formula & symmetry & theory & result \\
\hline
Ba2Sr3Ge3Si4 & P-62m & DFT-r2SCAN & Ba 5p orbital occupancy per atom 6.0; occupied Ba 5p band centre relative to E_F -13.88 eV; Ge 4s orbital occupancy per atom 1.6; occupied Ge 4s band centre relative to E_F -8.33 eV; Ge 4p orbital occupancy per atom 3.5; occupied Ge 4p band centre relative to E_F -2.27 eV \\
C4H3BF2LiNO4 & Pnma, No. 62 & r2SCAN+rVV10 & N 2p orbital occupancy per atom 3.6; barycentre of the filled part of the N 2p band referenced to the valence band edge E_v -1.90 eV; H 1s orbital occupancy per atom 0.6; barycentre of the filled part of the H 1s band referenced to the valence band edge E_v -3.93 eV; F 2p orbital occupancy per atom 5.5; barycentre of the filled part of the F 2p band referenced to the valence band edge E_v -3.57 eV \\
K2O6TeZn2 & C2/m, No. 12 & DFT-r2SCAN & Te 5p orbital occupancy per atom 1.3; barycentre of the filled part of the Te 5p band referenced to the valence band edge E_v -5.24 eV; O 2p orbital occupancy per atom 5.2; barycentre of the filled part of the O 2p band referenced to the valence band edge E_v -2.49 eV \\
Ag4Al2La3 & C2/m, No. 12 & DFT-r2SCAN & La 5d orbital occupancy per atom 2.2; occupied La 5d band centre relative to E_F -2.00 eV; La 4f orbital occupancy per atom 0.2; occupied La 4f band centre relative to E_F -1.51 eV; Ag 4d orbital occupancy per atom 9.7; occupied Ag 4d band centre relative to E_F -5.18 eV \\
GeLiNi3 & Cmcm, No. 63 & DFT-r2SCAN & Ni 3d orbital occupancy per atom 8.9; occupied Ni 3d band centre relative to E_F -1.95 eV; Ge 4s orbital occupancy per atom 1.5; occupied Ge 4s band centre relative to E_F -9.81 eV; Ge 4p orbital occupancy per atom 3.3; occupied Ge 4p band centre relative to E_F -4.31 eV \\
Ca2BN2Br & R-3m & DFT-r2SCAN & B 2p orbital occupancy per atom 1.5; barycentre of the filled part of the B 2p band referenced to the valence band edge E_v -2.50 eV; N 2p orbital occupancy per atom 4.5; barycentre of the filled part of the N 2p band referenced to the valence band edge E_v -1.76 eV; Br 4p orbital occupancy per atom 5.7; barycentre of the filled part of the Br 4p band referenced to the valence band edge E_v -3.05 eV \\
Ge6La4Mg5 & Cmc21, No. 36 & DFT-r2SCAN & La 5d orbital occupancy per atom 2.1; occupied La 5d band centre relative to E_F -2.24 eV; La 4f orbital occupancy per atom 0.2; occupied La 4f band centre relative to E_F -1.32 eV; Ge 4s orbital occupancy per atom 1.5; occupied Ge 4s band centre relative to E_F -8.21 eV \\
Ni3Ti & P63/mmc, No. 194 & DFT-r2SCAN & Ti 3d orbital occupancy per atom 3.0; occupied Ti 3d band centre relative to E_F -2.81 eV; Ni 3d orbital occupancy per atom 8.8; occupied Ni 3d band centre relative to E_F -2.33 eV \\
Rb2CaPbSb2 & Ibam & r2SCAN+rVV10 & Rb 4p orbital occupancy per atom 6.0; barycentre of the filled part of the Rb 4p band referenced to the valence band edge E_v -12.69 eV; Pb 6s orbital occupancy per atom 1.9; barycentre of the filled part of the Pb 6s band referenced to the valence band edge E_v -8.25 eV; Pb 6p orbital occupancy per atom 2.2; Sb 5s orbital occupancy per atom 1.7 \\
GdVB4 & Pbam & DFT-r2SCAN & B 2p orbital occupancy per atom 2.5; occupied B 2p band centre relative to E_F -3.94 eV \\
Mo & Im-3m & DFT-r2SCAN & Mo 4d orbital occupancy per atom 5.1; occupied Mo 4d band centre relative to E_F -2.99 eV \\
Al2ScZr5 & Pbam, No. 55 & DFT-r2SCAN & Sc 3d orbital occupancy per atom 1.8; occupied Sc 3d band centre relative to E_F -1.31 eV; Zr 4d orbital occupancy per atom 3.2; occupied Zr 4d band centre relative to E_F -1.48 eV; Al 3p orbital occupancy per atom 2.4; occupied Al 3p band centre relative to E_F -2.20 eV \\